Calculations on RuO4(ads) → RuO3(ads) + O(ads) on Ru(10-15) at an O precoverage of 8.9 nm⁻² (1.35 nm² cell) with harmonic transition-state theory on rev-vdW-DF2 (remark: this method missed its lab check on clean surfaces' barriers; the layer rearranges into a higher form than its reference, and a lower one may exist; the barrier may be too high, as the path starts above the reactants' lowest state; the search may have missed a lower arrangement of the layer; the saddle is mainly another motion than the bond's breaking; may be too fast, as any rise to the separated fragments isn't counted) yield a log10 of the forward rate constant in s⁻¹ at 200 °C of 6.5, a log10 of the forward rate constant in s⁻¹ at 300 °C of 7.7 and a log10 of the forward rate constant in s⁻¹ at 400 °C of 8.5.
Calculations on the dissociation of adsorbed O2 into 2 O adatoms on Ir(111) with CH2CHCH2 preadsorbed at 1.9 nm⁻² (1.03 nm² cell) with harmonic transition-state theory on optB88-vdW//rev-vdW-DF2 (remark: the same calculation in rev-vdW-DF2 missed its lab check on clean surfaces' barriers) yield a log10 of the forward rate constant in s⁻¹ at 200 °C of 12.5, a log10 of the forward rate constant in s⁻¹ at 300 °C of 12.6, a log10 of the forward rate constant in s⁻¹ at 400 °C of 12.6 and a log10 of the backward rate constant in site⁻¹ s⁻¹ at 300 °C and unit coverages of -6.5.
With harmonic transition-state theory on RPBE//rev-vdW-DF2, we obtain for the reaction SiHF2* → SiF2* + H* on Mo(321) a log10 of the forward rate constant in s⁻¹ at 200 °C of 12.2, a log10 of the forward rate constant in s⁻¹ at 300 °C of 12.4, a log10 of the forward rate constant in s⁻¹ at 400 °C of 12.6 and a log10 of the backward rate constant in site⁻¹ s⁻¹ at 300 °C and unit coverages of 9.2.
Calculations on the reaction Si3H8* → SiH3SiH2* + SiH3* on Si-terminated tetragonal MoSi2(112) precovered with 16.9 Si per nm² (1.24 nm² cell) with harmonic transition-state theory on optB88-vdW//rev-vdW-DF2 (remark: the same calculation in rev-vdW-DF2 missed its lab check on clean surfaces' barriers; the surface itself rearranges; the layer rearranges into a lower form than its reference; the layer has a lower arrangement that the search missed; counts from the reactant's rearranged layer) yield a log10 of the forward rate constant in s⁻¹ at 200 °C of 3.6, a log10 of the forward rate constant in s⁻¹ at 300 °C of 5.1, a log10 of the forward rate constant in s⁻¹ at 400 °C of 6.2 and a log10 of the backward rate constant in site⁻¹ s⁻¹ at 300 °C and unit coverages of -6.7.
Calculations on the reaction CHOH* → CH* + OH* on Rh(111) with harmonic transition-state theory on optB88-vdW//rev-vdW-DF2 (remark: the same calculation in rev-vdW-DF2 missed its lab check on barriers) yield a log10 of the forward rate constant in s⁻¹ at 200 °C of 7.3, a log10 of the forward rate constant in s⁻¹ at 300 °C of 8.2, a log10 of the forward rate constant in s⁻¹ at 400 °C of 8.9 and a log10 of the backward rate constant in site⁻¹ s⁻¹ at 300 °C and unit coverages of 2.9.
Calculations on the reaction Ti(N(CH3)2)4* + H* → Ti(N(CH3)2)3* + HN(CH3)2* on Si-terminated C49-TiSi2(021) (axes a < c < b) with harmonic transition-state theory on rev-vdW-DF2 (remark: this method missed its lab check on barriers; the saddle is only one stage's, and another may be higher; DFT didn't follow the whole path) yield a log10(kf/s⁻¹) at 200 °C, per site at unit coverages of 3.3, a log10(kf/s⁻¹) at 300 °C, per site at unit coverages of 5.3, a log10(kf/s⁻¹) at 400 °C, per site at unit coverages of 6.6 and a log10 of the backward rate constant in site⁻¹ s⁻¹ at 300 °C and unit coverages of -0.8.